DFT results

1. NiMg2SrAs2 (space group P2/c), non-spin-polarized: r2SCAN density 4.61 g/cm³, cohesive energy 3.27 eV/atom, states at Fermi level 0.129 per eV per atom